Computed values

At the rev-vdW-DF2 level, an ordered monolayer of the phosphonic acid C7H9O3P (R-PO(OH)2 → RPO3H* + H*, R = benzyl, H* on a surface anion) on clean rutile SnO2(110) (molecules packed at 3.11 per nm², 2 to a cell) (remark: this kind of calculation missed its lab check; sensitive to the slab's thickness; such changes were mostly too negative; a proton has passed between the heads, so the equation gives their average form) shows a ΔWF upon coating (vacuum-level offset, band bending not included) of -1.54 eV.

At the optB88-vdW on rev-vdW-DF2 geometries level, an ordered monolayer of the phosphonic acid C11H23O3P (R-PO(OH)2 → RPO3H* + ½ H2, R = undec-10-enyl) on pristine TiN(100) (molecules packed at 3.74 per nm², 1 to a cell) (remark: this kind of calculation missed its lab check; such changes were mostly too negative; noisy by about 0.05 eV) shows a Φ_coated − Φ_uncoated of 0.72 eV.

According to r2SCAN+rVV10 on rev-vdW-DF2 geometries, an ordered monolayer of the phosphonic acid C10H6F17O3P (R-PO(OH)2 → RPO3H* + H*, R = 1H,1H,2H,2H-perfluorodecyl, H* on a surface anion) on pristine GaN(10-10) (molecules packed at 2.43 per nm², 2 to a cell) (remark: this kind of calculation missed its lab check; such changes were mostly too negative; protons moved, so the layer isn't quite the equation's product) has a ΔWF upon coating (vacuum-level offset, band bending not included) of 1.39 eV.

At the optB88-vdW on rev-vdW-DF2 geometries level, an ordered monolayer of the carboxylic acid C7H6O2 (R-COOH → RCOO* + H*, R = phenyl, H* on a surface anion) on pristine RuO2(110) (molecules packed at 5.1 per nm², 2 to a cell) (remark: this kind of calculation missed its lab check; r2SCAN+rVV10's magnetism here may be an artefact; such changes were mostly too negative; noisy by about 0.05 eV; not every molecule is bonded to the surface; protons moved, so the layer isn't quite the equation's product; without spin, though the layer may be magnetic) shows a Φ_coated − Φ_uncoated of -1.71 eV.

At the r2SCAN+rVV10 on rev-vdW-DF2 geometries level, an ordered monolayer of the phosphonic acid C6H7O3P (R-PO(OH)2 → RPO3H* + H*, R = phenyl, H* on a surface anion) on pristine AlN(10-10) (molecules packed at 3.24 per nm², 1 to a cell) (remark: this kind of calculation missed its lab check; such changes were mostly too negative; protons moved, so the layer isn't quite the equation's product) shows a ΔWF upon coating (vacuum-level offset, band bending not included) of 0.79 eV.

At the BEEF-vdW on rev-vdW-DF2 geometries level, an ordered monolayer of the phosphonic acid C12H11O3P (R-PO(OH)2 → RPO3H* + ½ H2, R = biphenyl-4-yl) on Al(111) (clean surface) (molecules packed at 3.63 per nm², 1 to a cell) (remark: this kind of calculation missed its lab check; such changes were mostly too negative; a thicker slab binds a little more weakly) shows a Φ_coated − Φ_uncoated of -1.63 eV.

According to r2SCAN+rVV10 on rev-vdW-DF2 geometries, an ordered monolayer of the phosphonic acid C6H7O3P (R-PO(OH)2 → RPO3H* + ½ H2, R = phenyl) on bare CoSi2(111), ending in a Si-Co-Si trilayer (molecules packed at 3.28 per nm², 2 to a cell) (remark: this kind of calculation missed its lab check; such changes were mostly too negative; a proton has passed between the heads, so the equation gives their average form) has a Φ_coated − Φ_uncoated of -1.69 eV.

According to optB88-vdW on rev-vdW-DF2 geometries, an ordered monolayer of the carboxylic acid C7HF5O2 (R-COOH → RCOO* + ½ H2, R = pentafluorophenyl) on Rh(111) (clean surface) (molecules packed at 2.68 per nm², 1 to a cell) (remark: this kind of calculation missed its lab check; such changes were mostly too negative; noisy by about 0.05 eV) has a Φ_coated − Φ_uncoated of 0.14 eV.

At the optB88-vdW on rev-vdW-DF2 geometries level, an ordered monolayer of the carboxylic acid C13H23F3O2 (R-COOH → RCOO* + ½ H2, R = 12,12,12-trifluorododecyl) on Ag(111) (clean surface) (molecules packed at 4.63 per nm², 1 to a cell) (remark: this kind of calculation missed its lab check; such changes were mostly too negative; noisy by about 0.05 eV) shows a Φ_coated − Φ_uncoated of 1.11 eV.

At the r2SCAN+rVV10 on rev-vdW-DF2 geometries level, an ordered monolayer of the carboxylic acid C5H10O2 (R-COOH → RCOO* + ½ H2, R = butyl) on β-Mo2N, clean (001) surface (molecules packed at 5.54 per nm², 1 to a cell) (remark: this kind of calculation missed its lab check; r2SCAN+rVV10's magnetism here may be an artefact; such changes were mostly too negative) shows a Φ_coated − Φ_uncoated of -0.91 eV.

At the r2SCAN+rVV10 on rev-vdW-DF2 geometries level, an ordered monolayer of the alcohol C18H38O (R-OH → RO* + ½ H2, R = octadecyl) on pristine RuAl(110) (molecules packed at 3.19 per nm², 2 to a cell) (remark: this kind of calculation missed its lab check; r2SCAN+rVV10's magnetism here may be an artefact; such changes were mostly too negative) shows a Φ_coated − Φ_uncoated of -1.61 eV.

At the BEEF-vdW on rev-vdW-DF2 geometries level, an ordered monolayer of the carboxylic acid C5H10O2 (R-COOH → RCOO* + ½ H2, R = butyl) on bare Pt(111) (3.75 molecules per nm², 1 per cell) (remark: this kind of calculation missed its lab check; such changes were mostly too negative) shows a Φ_coated − Φ_uncoated of -1.44 eV.

According to rev-vdW-DF2, an ordered monolayer of the alkyne C12H5F17 (C-H* + R-C≡CH → C-CH=CHR*, R = 1H,1H,2H,2H-perfluorodecyl) on diamond(111) with complete H termination of the top C atoms, one H each (molecules packed at 3.65 per nm², 2 to a cell) (remark: this kind of calculation missed its lab check; such changes were mostly too negative) has a ΔWF upon coating (vacuum-level offset, band bending not included) of 1.35 eV.

According to optB88-vdW on rev-vdW-DF2 geometries, an ordered monolayer of the phosphonic acid C11H25O3P (R-PO(OH)2 → RPO3H* + ½ H2, R = undecyl) on bare Ta(110) (4.35 molecules per nm², 1 per cell) (remark: this kind of calculation missed its lab check; such changes were mostly too negative; noisy by about 0.05 eV) has a Φ_coated − Φ_uncoated of -2.46 eV.

According to BEEF-vdW on rev-vdW-DF2 geometries, an ordered monolayer of the thiol C11H24S (R-SH → RS* + ½ H2, R = undecyl) on Ni(111) (clean surface) (molecules packed at 3.85 per nm², 1 to a cell) (remark: this kind of calculation missed its lab check; such changes were mostly too negative) has a Φ_coated − Φ_uncoated of -1.70 eV.

At the r2SCAN+rVV10 on rev-vdW-DF2 geometries level, an ordered monolayer of the thiol C8H18S (R-SH → RS* + H*, R = octyl, H* on a surface anion) on pristine MgO(100) (molecules packed at 3.25 per nm², 2 to a cell) (remark: this kind of calculation missed its lab check; such changes were mostly too negative; protons moved, so the layer isn't quite the equation's product) shows a ΔWF upon coating (vacuum-level offset, band bending not included) of 0.92 eV.

At the BEEF-vdW on rev-vdW-DF2 geometries level, an ordered monolayer of the phosphonic acid C11H23O3P (R-PO(OH)2 → RPO3H* + H*, R = undec-10-enyl, H* on a surface anion) on bare rutile TiO2(110) (2.61 molecules per nm², 1 per cell) (remark: this kind of calculation missed its lab check; sensitive to the slab's thickness; such changes were mostly too negative) shows a ΔWF upon coating (vacuum-level offset, band bending not included) of -0.95 eV.

At the rev-vdW-DF2 level, an ordered monolayer of the phosphonic acid C11H26NO3P (R-PO(OH)2 → RPO3H* + ½ H2, R = 11-aminoundecyl) on bare Cu(100) (4.51 molecules per nm², 2 per cell) (remark: this kind of calculation missed its lab check; such changes were mostly too negative) shows a Φ_coated − Φ_uncoated of -0.31 eV.

At the r2SCAN+rVV10 on rev-vdW-DF2 geometries level, an ordered monolayer of the thiol C11H25NS (R-SH → RS* + ½ H2, R = 11-aminoundecyl) on Co(0001) (clean surface) (molecules packed at 3.81 per nm², 1 to a cell) (remark: this kind of calculation missed its lab check; such changes were mostly too negative) shows a Φ_coated − Φ_uncoated of -2.15 eV.

According to rev-vdW-DF2, an ordered monolayer of the phosphonic acid C11H25O3P (R-PO(OH)2 → RPO3H* + ½ H2, R = undecyl) on pristine NiAl(110) (molecules packed at 4.33 per nm², 1 to a cell) (remark: this kind of calculation missed its lab check; such changes were mostly too negative) has a Φ_coated − Φ_uncoated of -1.89 eV.

At the rev-vdW-DF2 level, an ordered monolayer of the amine C18H39N (R-NH2 → RNH2*, R = octadecyl) on α-Al2O3 (surface orientation (1-102), no adsorbates) (molecules packed at 4.11 per nm², 1 to a cell) (remark: this kind of calculation missed its lab check; such changes were mostly too negative) shows a ΔWF upon coating (vacuum-level offset, band bending not included) of -2.17 eV.

At the optB88-vdW on rev-vdW-DF2 geometries level, an ordered monolayer of the sulfonic acid C18H38O3S (R-SO3H → RSO3* + H*, R = octadecyl, H* on a surface anion) on clean wz-ZnO(10-10) surface (molecules packed at 3.98 per nm², 2 to a cell) (remark: this kind of calculation missed its lab check; such changes were mostly too negative) shows a ΔWF upon coating (vacuum-level offset, band bending not included) of -0.12 eV.

At the rev-vdW-DF2 level, an ordered monolayer of the carboxylic acid C12H24O2 (R-COOH → RCOO* + ½ H2, R = undecyl) on Au(111) (clean surface) (molecules packed at 5.49 per nm², 2 to a cell) (remark: this kind of calculation missed its lab check; such changes were mostly too negative; without the herringbone reconstruction) shows a Φ_coated − Φ_uncoated of -0.95 eV.

At the BEEF-vdW on rev-vdW-DF2 geometries level, an ordered monolayer of the carboxylic acid C8H8O2 (R-COOH → RCOO* + ½ H2, R = benzyl) on W(110) (clean surface) (molecules packed at 3.54 per nm², 1 to a cell) (remark: this kind of calculation missed its lab check; such changes were mostly too negative) shows a Φ_coated − Φ_uncoated of -1.66 eV.